First-principles data

| Compound | Space group | Method | Result | lab value |
|---|---|---|---|---|
| CoFeF4 | P21/c | r2SCAN+U | volume 11.9 Å3/atom | - |
| Ta4Pd2N | Fd-3m | r²SCAN | Ta 5d orbital occupancy per atom 3.8; occupied Ta 5d band centre relative to E$_{F}$ -2.60 eV; Pd 4d orbital occupancy per atom 9.1; occupied Pd 4d band centre relative to E$_{F}$ -4.28 eV; N 2p orbital occupancy per atom 4.1; occupied N 2p band centre relative to E$_{F}$ -6.27 eV | - |
| PdIrVS$_{4}$ | Imma | HSE | theoretical energy band gap 0.00 eV | - |
| Zr$_{12}$Zn$_{3}$In | P4/mmm | r²SCAN | shear elastic modulus 50.0 GPa; Young's modulus E 128 GPa; Poisson's ratio (μ) 0.28; ρ 6.97 g/cm3; bulk modulus 97.8 GPa; elastic anisotropy index Aᵁ 0.44 | - |
| BaCrO4 | Pnma | HSE | theoretical smallest valence-to-conduction band separation at the same k-point 4.41 eV; theoretical band gap including spin-orbit coupling 4.39 eV | band gap = 2.63 eV, band gap = 2.6 eV |
| C$_{17}$H$_{13}$N$_{3}$O$_{2}$S | P$\bar{1}$ | r2SCAN+rVV10 | C 2p orbital occupancy per atom 2.7; barycentre of the filled part of the C 2p band referenced to the valence band edge E$_{v}$ -4.77 eV; H 1s orbital occupancy per atom 0.7; barycentre of the filled part of the H 1s band referenced to the valence band edge E$_{v}$ -5.70 eV; O 2p orbital occupancy per atom 4.7; barycentre of the filled part of the O 2p band referenced to the valence band edge E$_{v}$ -3.28 eV | - |
| Hf$_{2}$Ni$_{4}$GaAl | P$\bar{3}$m1 | r²SCAN | real permittivity ε′ at 633 nm 3.8; imaginary relative permittivity (2nk) at 633 nm 11 | - |
| MgHf2Pt3 | Imma | r²SCAN | plasma energy ħω_p 4.52 eV; Fermi velocity v$_{F}$ (rms) 5.06 ×10⁵ m/s; bulk resistivity × electron mean free path 13.3 ×10⁻¹⁶ Ω m²; minimum plasma frequency 3.77 eV; ħω_p (max) 5.10 eV; product of bulk resistivity and mean free path (ρ$_{0λ}$) along the optimal axis 10.2 ×10⁻¹⁶ Ω m² | - |